Simulation summary

Formula, System, Method, θ_max(F–Nb–N) [°]
gaseous NbF5(py)⁺, "doublet, cation of: pentafluoro(pyridine)niobium", ωB97X-D3(BJ), 180